When BaGeTeO6 [P312] is calculated with r2SCAN, the shear modulus μ is 50 GPa and the Young's modulus is 129 GPa.
When A-site-ordered perovskite SrCu3Sn4O12 (element: Cu) is calculated with PBEsol+U+V (U and V by linear response), the PBEsol+U+V max. site moment is 0.71 Bohr magnetons.
When the niobium antimonide Nb5Sb4 [I4/m, No. 87] is calculated with r2SCAN, from the optical spectrum, the free-carrier plasma frequency ω_p is 2.72 eV.
When the calcium manganese germanide CaMn2Ge2 [I4/mmm, No. 139] is calculated with time-dependent r2SCAN, the position of the main maximum of −Im(1/ε) in TD-DFT is 15.6 eV.